Simulation summary

We ran HSE06 on HSE06+D3(BJ) geometries on a Hf atom (bonded to 5 O at 2.03 to 2.27 Å and 1 S at 2.48 Å; 2.0 Å from the defect's centre; 2.2 Å into the amorphous HfO2 from the interface) at an O vacancy (charge 0; 1.1 Å into the amorphous HfO2 from the interface) in a stack of a-HfO2-coated MoS2 monolayer (remark: one small model of the interface; includes a wider rearrangement of the stack; atoms move off their sites) and found that its ground-state Hf partial charge from intrinsic atomic orbitals is 1.47 e.
When a Hf atom (bonded to 6 O at 1.96 to 2.44 Å; 4.1 Å into the amorphous HfO2 from the SiO2/HfO2 interface nearest the channel's lower face) in a stack of Si(001)-supported HfO2/SiO2 containing La dopants is calculated with HSE06 (remark: one small model of the interface), the ground-state Hf partial charge from intrinsic atomic orbitals is 1.58 e.